Crystal, Case, Method, Remark, Initial-state In 1s core-level shift (CLS) from the mean In binding energy in the defect-free film [eV], "In 1s binding energy shift without final-state effects, relative to the same atom in the absence of the defect [eV]"
a-InGaZnO₄ model prepared by cooling at 270 K/ps, "In atom (bonded to 6 O; 2.91 Å from the defect) at interstitial H (charge +1; as a hydroxyl; nearest metals Zn at 2.4 Å, In at 2.6 Å, Ga at 2.6 Å, In at 2.8 Å and In at 2.9 Å)", DFT (r2SCAN), "not checked against measurements; a learned potential made the glass; without the cell's charged background, about 0.2 eV higher per unit of positive charge; with the core hole its sign may differ", -0.04, 0.21
"amorphous multicomponent oxide with In, Ga and Zn cations in a mole ratio of 2:1:2", "In atom (bonded to 6 O; 3.04 Å from the defect) at interstitial H (charge -1; as a hydroxyl; nearest metals Zn at 2.4 Å, Zn at 2.4 Å, Zn at 2.6 Å, In at 2.9 Å and In at 3.0 Å)", DFT (r2SCAN), "not checked against measurements; a learned potential made the glass; it may ionize in a larger cell; metals trap two of the electrons, and in HSE06 such forms are almost never as stable as charge +1; includes a lasting rearrangement of the glass; without the cell's charged background, about 0.2 eV higher per unit of positive charge; with the core hole its sign may differ", 0.02, 0.10
"amorphous multicomponent oxide with In, Ga and Zn cations in a mole ratio of 4:1:1", "In atom (bonded to 5 O; 3.73 Å from the defect) at an O vacancy holding one H (charge +1; as H on metal; the missing O was bonded to 2 In and 2 Ga; nearest metals Ga at 1.8 Å, Ga at 2.0 Å, In at 2.3 Å, In at 2.4 Å and Ga at 3.4 Å)", DFT (r2SCAN), "not checked against measurements; a learned potential made the glass; without the cell's charged background, about 0.2 eV higher per unit of positive charge; with the core hole its sign may differ", 0.01, 0.04
"amorphous multicomponent oxide with In, Ga and Zn cations in a mole ratio of 5:1:6", "In atom (bonded to 5 O; 3.00 Å from the defect) at interstitial H (charge +1; as a hydroxyl; nearest metals Zn at 2.5 Å, Zn at 2.6 Å, In at 2.7 Å, In at 3.0 Å and Zn at 3.3 Å)", DFT (r2SCAN), "not checked against measurements; a learned potential made the glass; without the cell's charged background, about 0.2 eV higher per unit of positive charge; with the core hole its sign may differ", 0.36, 0.07
"amorphous multicomponent oxide with In, Ga and Zn cations in a mole ratio of 2:1:1", "In atom (bonded to 6 O; to 5 O without the defect; 3.68 Å from the defect) at interstitial H (charge -1; as H on metal; nearest metals Ga at 1.6 Å, Zn at 2.4 Å, In at 2.7 Å, In at 3.3 Å and In at 3.3 Å)", DFT (r2SCAN), "not checked against measurements; a learned potential made the glass; usually not the lowest form at this charge; without the cell's charged background, about 0.2 eV higher per unit of positive charge; with the core hole its sign may differ", -0.27, -0.48
amorphous In-Zn oxide (In:Zn = 5:1), "In atom (bonded to 5 O; 3.62 Å from the defect) at an O vacancy (charge +2; the missing O was bonded to 4 In; nearest metals In at 2.1 Å, In at 2.2 Å, In at 2.4 Å, In at 2.8 Å and In at 3.6 Å)", DFT (r2SCAN), "not checked against measurements; a learned potential made the glass; without the cell's charged background, about 0.2 eV higher per unit of positive charge; with the core hole its sign may differ", 0.32, -0.05
"amorphous multicomponent oxide with In, Ga and Zn cations in a mole ratio of 3:1:1", "In atom (bonded to 5 O; 3.61 Å from the defect) at an O vacancy holding one H (charge +1; as H on metal; the missing O was bonded to 1 In and 3 Zn; nearest metals Zn at 2.0 Å, Zn at 2.1 Å, Zn at 2.4 Å, In at 2.5 Å and In at 3.0 Å)", DFT (r2SCAN), "not checked against measurements; a learned potential made the glass; without the cell's charged background, about 0.2 eV higher per unit of positive charge; with the core hole its sign may differ", 0.30, 0.34
a-InZnO (In:Zn = 2:1), "In atom (bonded to 6 O; to 5 O without the defect; 2.68 Å from the defect) at interstitial H (charge -1; as a hydroxyl; nearest metals In at 2.6 Å, Zn at 2.7 Å, In at 2.7 Å, In at 2.7 Å and Zn at 2.8 Å)", DFT (r2SCAN), "not checked against measurements; a learned potential made the glass; it may ionize in a larger cell; metals trap two of the electrons, and in HSE06 such forms are almost never as stable as charge +1; without the cell's charged background, about 0.2 eV higher per unit of positive charge; with the core hole its sign may differ", -0.69, -0.17
amorphous In-Ga-Zn oxide (In:Ga:Zn = 1:1:2), "In atom (neighbours O at 2.14, 2.22, 2.27, 2.37 and 2.45 Å; H at 1.81 Å; nearest metal Zn at 3.09 Å; 1.81 Å from the defect) at an O vacancy holding one H (charge -1; as H on metal; the missing O was bonded to 2 In and 2 Zn; nearest metals Zn at 1.6 Å, In at 1.9 Å, Zn at 2.3 Å, In at 2.8 Å and Zn at 3.5 Å)", DFT (r2SCAN), "not checked against measurements; a learned potential made the glass; metals trap two of the electrons, and in HSE06 such forms are almost never as stable as charge +1; without the cell's charged background, about 0.2 eV higher per unit of positive charge; with the core hole its sign may differ", 0.50, 0.35
"amorphous multicomponent oxide with In, Ga and Zn cations in a mole ratio of 4:2:3", "In atom (bonded to 4 O and 1 H; to 5 O without the defect; 2.00 Å from the defect) at an O vacancy holding one H (charge +1; as H on metal; the missing O was bonded to 1 In, 1 Ga and 1 Zn; nearest metals Ga at 1.8 Å, In at 2.1 Å, Zn at 2.4 Å, In at 3.2 Å and Zn at 3.3 Å)", DFT (r2SCAN), "not checked against measurements; a learned potential made the glass; without the cell's charged background, about 0.2 eV higher per unit of positive charge; with the core hole its sign may differ", 0.45, 0.66
"amorphous multicomponent oxide with In, Ga and Zn cations in a mole ratio of 10:1:1", "In atom (bonded to 6 O; 3.66 Å from the defect) at an O vacancy (charge +2; the missing O was bonded to 2 In, 1 Ga and 1 Zn; nearest metals Zn at 1.9 Å, In at 2.3 Å, In at 2.5 Å, Ga at 2.5 Å and Ga at 3.6 Å)", DFT (r2SCAN), "not checked against measurements; a learned potential made the glass; without the cell's charged background, about 0.2 eV higher per unit of positive charge; with the core hole its sign may differ", 0.00, 0.06
am-In₂O₃, "In atom (bonded to 5 O; to 6 O without the defect; 3.41 Å from the defect) at interstitial H (charge -1; as a hydroxyl; nearest metals In at 2.7 Å, In at 2.9 Å, In at 2.9 Å, In at 3.0 Å and In at 3.2 Å)", DFT (r2SCAN), "not checked against measurements; a learned potential made the glass; the structure isn't a minimum in HSE06; it may ionize in a larger cell; metals trap two of the electrons, and in HSE06 such forms are almost never as stable as charge +1; includes a lasting rearrangement of the glass; without the cell's charged background, about 0.2 eV higher per unit of positive charge; with the core hole its sign may differ", -0.04, 0.17
amorphous In-Ga-Zn oxide (In:Ga:Zn = 2:1:3), "In atom (bonded to 5 O; 3.68 Å from the defect) at an O vacancy (charge +2; the missing O was bonded to 2 In and 1 Zn; nearest metals Zn at 2.1 Å, In at 2.2 Å, In at 2.3 Å, In at 3.3 Å and Zn at 3.5 Å)", DFT (r2SCAN), "not checked against measurements; a learned potential made the glass; without the cell's charged background, about 0.2 eV higher per unit of positive charge; with the core hole its sign may differ", -0.01, 0.13
"amorphous multicomponent oxide with In, Ga and Zn cations in a mole ratio of 3:1:2", "In atom (bonded to 6 O; 3.66 Å from the defect) at an O vacancy holding one H (charge +1; as H on metal; the missing O was bonded to 1 In, 1 Ga and 2 Zn; nearest metals Zn at 2.0 Å, Zn at 2.0 Å, In at 2.5 Å, Ga at 2.9 Å and Ga at 3.2 Å)", DFT (r2SCAN), "not checked against measurements; a learned potential made the glass; without the cell's charged background, about 0.2 eV higher per unit of positive charge; with the core hole its sign may differ", 0.05, 0.04
amorphous In-Ga-Zn oxide (In:Ga:Zn = 5:1:3), "In atom (bonded to 5 O; 3.51 Å from the defect) at interstitial H (charge -1; as a hydroxyl; nearest metals In at 2.4 Å, In at 2.6 Å, In at 2.6 Å, Ga at 2.7 Å and In at 3.0 Å)", DFT (r2SCAN), "not checked against measurements; a learned potential made the glass; the structure isn't a minimum in HSE06; it may ionize in a larger cell; metals trap two of the electrons, and in HSE06 such forms are almost never as stable as charge +1; without the cell's charged background, about 0.2 eV higher per unit of positive charge; with the core hole its sign may differ", -0.12, 0.07
amorphous In-Zn oxide (In:Zn = 1:2), "In atom (bonded to 6 O; 3.40 Å from the defect) at an O vacancy holding two H (charge 0; as two H on metals; the missing O was bonded to 4 In; nearest metals In at 2.3 Å, In at 2.6 Å, In at 2.6 Å, In at 2.8 Å and Zn at 3.0 Å)", DFT (r2SCAN), not checked against measurements; a learned potential made the glass; with the core hole its sign may differ, -0.17, -0.16
amorphous In-Ga oxide (In:Ga = 3:1), "In atom (bonded to 5 O; 3.72 Å from the defect) at an O vacancy holding one H (charge +1; as H on metal; the missing O was bonded to 4 In; nearest metals In at 2.1 Å, In at 2.2 Å, In at 2.3 Å, In at 3.0 Å and Ga at 3.3 Å)", DFT (r2SCAN), "not checked against measurements; a learned potential made the glass; without the cell's charged background, about 0.2 eV higher per unit of positive charge; with the core hole its sign may differ", 0.42, 0.30
"amorphous multicomponent oxide with In, Ga and Zn cations in a mole ratio of 1:4:1", "In atom (bonded to 5 O; to 6 O without the defect; 3.71 Å from the defect) at interstitial H (charge -1; as a hydroxyl; nearest metals Ga at 2.4 Å, Ga at 2.5 Å, Ga at 2.9 Å, In at 3.1 Å and Ga at 3.3 Å)", DFT (r2SCAN), "not checked against measurements; a learned potential made the glass; metals trap two of the electrons, and in HSE06 such forms are almost never as stable as charge +1; without the cell's charged background, about 0.2 eV higher per unit of positive charge; with the core hole its sign may differ", 0.25, 0.13
a-InZnO (In:Zn = 1:5), "In atom (bonded to 5 O; to 6 O without the defect; 2.51 Å from the defect) (the lower in shift of 2 such) at an O vacancy (charge +2; the missing O was bonded to 3 In and 2 Zn; nearest metals In at 2.5 Å, In at 2.5 Å, Zn at 2.5 Å, In at 2.6 Å and Zn at 2.7 Å)", DFT (r2SCAN), "not checked against measurements; a learned potential made the glass; without the cell's charged background, about 0.2 eV higher per unit of positive charge; with the core hole its sign may differ", -0.02, 0.39
a-InGaO (In:Ga = 1:1), "In atom (neighbours O at 2.13, 2.22, 2.30, 2.36, 2.36 and 2.54 Å; H at 1.95 Å; nearest metal Ga at 3.19 Å; 1.95 Å from the defect) at an O vacancy holding two H (charge 0; as two H on metals; the missing O was bonded to 1 In and 2 Ga; nearest metals Ga at 1.9 Å, Ga at 2.0 Å, In at 2.2 Å, In at 3.2 Å and Ga at 3.2 Å)", DFT (r2SCAN), not checked against measurements; a learned potential made the glass; with the core hole its sign may differ, 0.54, 0.32
a-InZnO (In:Zn = 1:1), "In atom (bonded to 6 O; 2.68 Å from the defect) at interstitial H (charge +1; as a hydroxyl; nearest metals Zn at 2.2 Å, Zn at 2.4 Å, Zn at 2.5 Å, In at 2.6 Å and In at 2.7 Å)", DFT (r2SCAN), "not checked against measurements; a learned potential made the glass; includes a lasting rearrangement of the glass; without the cell's charged background, about 0.2 eV higher per unit of positive charge; with the core hole its sign may differ", -0.16, -0.08